Computed values

Compound & Symmetry & Theory & Remark & Result \\
\hline
C$_6$H$_{14}$N$_4$O$_4$Te$_2$ & P$\bar{1}$ & rVV10 & - & min. optical phonon freq. at Γ (imag. as negative) 41.73 cm-1 \\
NaTlBr$_2$Cl$_2$ & Cm & PET-OMat-S+D3(BJ) (machine-learned potential) & - & min. optical phonon freq. at Γ (imag. as negative) 45.72 cm-1 \\
Sn$_3$Cd$_4$SeTe$_6$ & C2/m & PET-OMat-S (machine-learned potential) & - & min. optical phonon freq. at Γ (imag. as negative) -61.76 cm-1 \\
Hf$_2$Sn$_2$S$_5$Se$_3$ & P3m1 & PET-OMat-S+D3(BJ) (machine-learned potential) & - & min. optical phonon freq. at Γ (imag. as negative) 17.16 cm-1 \\
intermetallic MnFePdNi$_5$ & P4/mmm & PET-OMat-S (machine-learned potential) & - & min. optical phonon freq. at Γ (imag. as negative) 135.6 cm-1 \\
Fe7Ni9 & I4/mmm & EAM (force field) & not the ground state; doubtful: it relaxed to a cell whose proportions differ from the given one's by over 8% & min. optical phonon freq. at Γ (imag. as negative) 90.92 cm-1 \\
Ru4Co2PtNi & Amm2 & PET-OMat-S (machine-learned potential) & - & min. optical phonon freq. at Γ (imag. as negative) 91.45 cm-1 \\
intermetallic Ir$_4$CuPd$_3$ & Fmm2 & PET-OMat-S (machine-learned potential) & - & min. optical phonon freq. at Γ (imag. as negative) 93.25 cm-1 \\
In2Al2B3N7 & Imm2 & DFT-PBEsol & - & min. optical phonon freq. at Γ (imag. as negative) 67.08 cm-1; mean high-frequency relative permittivity 6.128; directionally averaged long-wavelength refractive index 2.475 \\
Ti$_4$N$_2$O$_5$ & I4cm & DFT-HSE06 & - & min. optical phonon freq. at Γ (imag. as negative) 61.88 cm-1 \\
HgCd2SSe2 & Cm & DFT-PBEsol & - & min. optical phonon freq. at Γ (imag. as negative) 28.62 cm-1 \\
molybdenum tin germanide Mo$_6$SnGe & P4/mmm & DFT-PBEsol & - & min. optical phonon freq. at Γ (imag. as negative) -61.62 cm-1 \\
SnGeSeTe & R3m & DFT (LDA) & - & min. optical phonon freq. at Γ (imag. as negative) 40.48 cm-1 \\
intermetallic Cu$_3$In$_4$ & C2/m & SevenNet-0 (machine-learned potential) & - & min. optical phonon freq. at Γ (imag. as negative) 59.73 cm-1 \\
chromium tantalum selenide CrTa$_2$Se$_4$ & C2/m & PET-OMat-S (machine-learned potential) & - & min. optical phonon freq. at Γ (imag. as negative) 83.26 cm-1 \\
MnAgCuAl & F-43m & DFT-PBEsol & - & min. optical phonon freq. at Γ (imag. as negative) 130.9 cm-1 \\